Compound & Space group & Case & Method & Remark & Result \\
\hline
gas-phase reaction SiH₂Cl₂ + CH₃CH₂OH → SiH₂ClOCH₂CH₃ + HCl & - & - & ωB97M-V//ωB97X-D3(BJ) & - & reaction enthalpy at 298 K -17.3 kJ/mol; Gibbs energy of reaction at 100 °C and 1 bar -12.1 kJ/mol; Gibbs energy of reaction at 200 °C and 1 bar -10.2 kJ/mol; Gibbs energy of reaction at 300 °C and 1 bar -8.3 kJ/mol; Gibbs energy of reaction at 400 °C and 1 bar -6.3 kJ/mol \\
monoclinic hafnium oxide & P2₁/c, No. 14 & Ba_Hf–V_O complex, charge +1, spin 1/2, on the O site with 3 Hf at a mean 2.08 Å, about C1 symmetry, nucleus: O with 2 Hf at 2.07 to 2.25 Å, 1 O at 2.31 Å and 1 Ba at 2.42 Å, with the most spin & r²SCAN on HSE06 geometries & this charge is never the stable one & quadrupole coupling eQVzz/h of ¹⁷O -10.5 MHz; net spin on the atom (in its Voronoi cell) 0.622 electrons \\